First-principles data

ScNbO4 (I41/a, No. 88) by MS2 (remark: doubtful: it includes the strain energy of another functional's geometry) => energy difference ΔE with respect to the P-4m2 phase -127.4 meV/atom